DFT results

According to r²SCAN, the (01-12) face of KTh2Te2Se in P-3m1, No. 164 has a workfunction of 2.66 eV.

According to r²SCAN+rVV10, ZrBr2 in P-1, No. 2 has a shear modulus of 20 GPa and an elastic modulus (E) of 48 GPa.

According to HSE06+D3, BaCuZnPTe in Pnma, No. 62 has an atomic volume of 22.3 Å^3/atom.

At the r²SCANh level, Lu11AgTa4O28 in C2, No. 5 shows a calculated Eg (with SOC) of 1.52 eV, a mass per unit volume of 9.51 g/cm3 and a formation energy ΔEcp relative to the most competing phases of 47 meV atom⁻¹.

According to r²SCAN+rVV10, Ta28HgTe4Se4 in P4mm, No. 99 has an atomic volume of 20.8 Å^3/atom.

At the r²SCAN level, the (210) face of C1b MnCoSb shows a workfunction of 4.42 eV.

At the r²SCAN+rVV10 level, Pd2Te3S in P63mc shows a mass per unit volume of 7.60 g/cm3, a formation energy ΔEcp relative to the most competing phases of 81 meV atom⁻¹, a cohesive energy per atom of 3.51 eV atom⁻¹ and a total density of states (TDOS) at EF of 0.38 per eV per atom.

At the r²SCAN+rVV10 level, Sr3Mg2RuO3 in P4/nmm, No. 129 shows a shear modulus of 53 GPa and an elastic modulus (E) of 133 GPa.

At the band alignment in G0W0 (on r²SCAN's bands) level, the (2-1-12) surface of Tm7P3S6 in P-31m (against: TiO2) (remark: 4f levels left out) shows a one-shot GW hole barrier ΔEv from TiO2 (rutile) of -2.67 eV and a G₀W₀ limiting barrier height for carriers from rutile TiO2 of -2.67 eV.

At the r²SCAN level, NaRh2B2 in Fddd, No. 70 shows a magnetic moment of 0.00 μB per atom.

At the r²SCAN level, a single oxygen impurity atom in CaSmHf3N5 in P63mc, No. 186 shows a solution energy of O on the N site of -5.99 eV, a ΔH_sol(O on N site) at saturation of 0.43 eV and a relaxation volume of O on the N site of -0.7 Å³.

At the r²SCAN level, BaSc8As5Se5 in P2/m shows a shear modulus of 42 GPa and an elastic modulus (E) of 104 GPa.

According to r²SCAN+rVV10, AcNbO4 in P21/c, No. 14 has a calculated Eg of 4.67 eV.

According to HSE06, 10H-ZnS has a calculated minimum direct band gap of 3.29 eV, a mass per unit volume of 4.05 g/cm3 and a formation energy ΔEcp relative to the most competing phases of -604 meV atom⁻¹. Measurements on ZnS (cubic, F-43m) find a band gap of 3.68 eV (298 K). Measurements on ZnS (α, wurtzite, P63mc) find a density of 4.08 g/cm³.

According to r²SCAN, a neutral Cd vacancy in Cs2Cd2O3 in P21/m (Cd-rich) has an E_form of 3.94 eV.

At the r²SCAN level, Gd2MgGeO6 in P21/c shows a bulk modulus K of 176 GPa.